First-principles data

crystal; symmetry; theory; energy of formation [eV/atom]
BaYCuS₃; Cmcm; r2SCAN+rVV10; -2.01
In3VF6; P1; r2SCAN+U; -2.36